Calculated properties

Q: What does LAK give for a Pt vacancy in a stack of monoclinic HfO2(010) between Pt(111) electrodes (outermost electrode layer at interface 1, site coordinated by 1 O + 9 Pt, 9.4×10¹³ cm⁻²) (remark: one site in one model; run without spin; not checked against measurements)?
A: The formation energy at the electrode's Fermi level (against fcc Pt) is 0.70 eV.

Q: What does LAK give for Mg_Zr in the TiN(001)/m-ZrO<sub>2</sub>(010)/TiN(001) stack with 5.5 excess O per nm² (N = 9.2×10¹³ cm⁻², m-ZrO<sub>2</sub> site coordinated to 7 O, 3.2 Å from the electrode's outermost plane at interface 1) (remark: one site in one model; not checked against measurements)?
A: The formation energy at the electrode's Fermi level (against hcp Mg and hcp Zr) is 2.14 eV.

Q: What does HSE06 give for interstitial H in a heterostructure of monoclinic HfO<sub>2</sub>(010) between TiN(001) electrodes (1.7 Å from the outermost electrode layer at interface 1, areal density 9.4×10¹³ cm⁻²) (remark: one site in one model; includes another atom's leaving its site; includes a wider rearrangement of the stack; not checked against measurements)?
A: The defect formation energy, E<sub>F</sub> set by the metal electrode, μ from the total energy of the H<sub>2</sub> molecule is -1.31 eV.

Task: estimate the HSE06 result for Al on Ti's site in a stack of amorphous Al2O3 between TiN(001) electrodes (in the electrode's outer plane at interface 1, at a site bonded to 5 N + 1 O, 8.6×10¹³ per cm²) (remark: one site in one model; a hybrid's energy for a metal is a doubtful reference; not checked against measurements).
Answer: ΔH<sub>f</sub> at the electrode Fermi level vs. fcc Al and hcp Ti 1.47 eV

Task: estimate the GGA-PBEsol result for Y on Al's site in a stack of amorphous Al2O3 between Mo(110) electrodes (2.7 Å from the electrode's outer plane at interface 1, at a site bonded to 4 O, 8.9×10¹³ per cm²) (remark: one site in one model; includes a wider rearrangement of the stack; not checked against measurements).
Answer: formation energy at the electrode's Fermi level (against hcp Y and fcc Al) -1.21 eV

Task: estimate the HSE06 result for the Al_Si substitution in the Mo(110)/amorphous SiO<sub>2</sub>/Mo(110) sandwich containing 1.8 extra O per nm² (in the a-SiO<sub>2</sub> dielectric, 6.6 Å from the terminating plane of the electrode at interface 1, first shell of 4 O, density per area 8.9×10¹³ cm⁻²) (remark: one site in one model; includes a wider rearrangement of the stack; a lone defect's would differ; a hybrid's energy for a metal is a doubtful reference; not checked against measurements).
Answer: formation energy at the electrode's Fermi level (against fcc Al and Si) -0.36 eV

Task: estimate the LAK result for interstitial hydrogen in an m-HfO<sub>2</sub>(001) stack contacted on both sides by TaN(001) electrodes (1.8 Å from the outermost electrode layer at interface 1, areal density 7.5×10¹³ cm⁻²) (remark: one site in one model; includes a wider rearrangement of the stack; not checked against measurements).
Answer: defect formation energy, E<sub>F</sub> set by the metal electrode, μ from the total energy of the H<sub>2</sub> molecule -1.00 eV

Task: estimate the r²SCAN result for interstitially incorporated hydrogen in a W(001)/Hf<sub>0.5</sub>Zr<sub>0.5</sub>O<sub>2</sub> (orthorhombic)/W(001) trilayer (1.5 Å from the outermost electrode layer at interface 2, areal density 7.5×10¹³ cm⁻²) (remark: one site in one model; not checked against measurements).
Answer: defect formation energy, E<sub>F</sub> set by the metal electrode, μ from the total energy of the H<sub>2</sub> molecule -0.86 eV

Q: What does LAK give for O interstitial in a TaN(001)/amorphous Al<sub>2</sub>O<sub>3</sub>/TaN(001) stack with 4.8 additional O per nm² (electrode side of interface 1, 3.3 Å from the interface, 8.0×10¹³ /cm²) (remark: one site in one model; not checked against measurements)?
A: The defect formation energy, E<sub>F</sub> set by the metal electrode, μ from the total energy of the O<sub>2</sub> molecule is -1.46 eV.

Q: What does GGA-PBEsol give for V_O in TiN(001)/a-SiO<sub>2</sub>/TiN(001) with 1.7×10¹⁴ cm⁻² extra O (2.0 Å from the outermost electrode layer at interface 1, site with 2 Si + 1 Ti nearest neighbours, areal density 8.6×10¹³ cm⁻²) (remark: one site in one model; not checked against measurements)?
A: The defect formation energy, E<sub>F</sub> set by the metal electrode, μ from the total energy of the O<sub>2</sub> molecule is 5.18 eV, the electrode scavenging energy for this O, substituting an interior N that is pushed to or towards the interface, negative if favorable is 3.83 eV, the O scavenging energy with this site's O substituting at an already empty N site in the electrode (negative = energy gain) is 0.73 eV and the ΔE for O transfer from this site to the nearest interface (negative = exothermic) is 1.46 eV.

Q: What does GGA-PBEsol give for interstitial F in a stack of amorphous SiO<sub>2</sub> between Ru(0001) electrodes with 1.1 more O per nm² (1.7 Å from the outermost electrode layer at interface 1, areal density 10.5×10¹³ cm⁻²) (remark: one site in one model; not checked against measurements)?
A: The defect formation energy, E<sub>F</sub> set by the metal electrode, μ from the total energy of the F<sub>2</sub> molecule is -3.18 eV.

Q: What does LAK give for an O vacancy in an m-HfO<sub>2</sub>(010) stack contacted on both sides by W(110) electrodes (N = 9.4×10¹³ cm⁻², m-HfO<sub>2</sub> site coordinated to 3 Hf, 4.4 Å from the electrode's outermost plane at interface 2) (remark: one site in one model; only metastable here; not checked against measurements)?
A: The defect formation energy, E<sub>F</sub> set by the metal electrode, μ from the total energy of the O<sub>2</sub> molecule is 6.53 eV, the scavenging energy for moving this site's O to an interstitial site inside the electrode (negative = favourable) is 7.32 eV and the ΔE for O transfer from this site to the nearest interface (negative = exothermic) is 2.24 eV.

Task: estimate the GGA-PBEsol result for interstitial Cl in a stack of orthorhombic Hf0.5Zr0.5O2 between TiN(111) electrodes with 5.6 more O per nm² (1.5 Å from the outermost electrode layer at interface 1, areal density 6.3×10¹³ cm⁻²) (remark: one site in one model; the defect moves or rebonds away from this site; not checked against measurements).
Answer: defect formation energy, E<sub>F</sub> set by the metal electrode, μ from the total energy of the Cl<sub>2</sub> molecule -0.16 eV

Q: What does LAK give for Si on Ru's site in a stack of amorphous HfO2 between Ru(0001) electrodes (outermost electrode layer at interface 1, site coordinated by 1 Hf + 9 Ru, 10.5×10¹³ cm⁻²) (remark: one site in one model; not checked against measurements)?
A: The formation energy with the Fermi level aligned to that of the electrode, using Si and hcp Ru as reference states is -1.43 eV.

Q: What does LAK give for an O vacancy in a stack of amorphous HfO2 and amorphous SiO2 between TiN(001) electrodes with 1.7 more O per nm² (6.5 Å from the electrode's outer plane at interface 2 (with the amorphous SiO2), in the amorphous SiO2, at a site bonded to 2 Si, 8.6×10¹³ per cm²) (remark: one site in one model; includes a wider rearrangement of the stack; not checked against measurements)?
A: The defect formation energy, E<sub>F</sub> set by the metal electrode, μ from the total energy of the O<sub>2</sub> molecule is 5.06 eV, the scavenging energy for moving this site's O to an interstitial site inside the electrode (negative = favourable) is 6.80 eV, the O scavenging energy with this site's O substituting at an already empty N site in the electrode (negative = energy gain) is 0.58 eV and the ΔE for O transfer from this site to the nearest interface (negative = exothermic) is 2.30 eV.

Task: estimate the HSE06 result for an O vacancy in a stack of monoclinic HfO2(001) between Ti3AlC(001) electrodes (6.9 Å from the electrode's outer plane at interface 1, in the monoclinic HfO2, at a site bonded to 4 Hf, 7.5×10¹³ per cm²) (remark: one site in one model; includes a false magnetism of the electrode; not checked against measurements).
Answer: defect formation energy, E<sub>F</sub> set by the metal electrode, μ from the total energy of the O<sub>2</sub> molecule 6.44 eV, scavenging energy for moving this site's O to an interstitial site inside the electrode (negative = favourable) 2.45 eV, O scavenging energy with this site's O substituting at an already empty C site in the electrode (negative = energy gain) 1.18 eV and ΔE for O transfer from this site to the nearest interface (negative = exothermic) 1.08 eV